{"compound": "Cu2CaSiS4", "space_group": "No. 121", "system": "+1.6% strain applied along the [100] axis", "method": "optPBE-vdW", "volume [Å3/atom]": 20.2}
{"compound": "lanthanum yttriate", "space_group": "No. 187", "method": "DFT-r2SCAN", "volume [Å3/atom]": 20.7}
{"compound": "intermetallic YPd2Al", "space_group": "No. 194", "method": "HSE03", "volume [Å3/atom]": 18.8}
{"compound": "Zr2MoPd", "space_group": "P4/mmm", "method": "revTPSS", "volume [Å3/atom]": 18.2}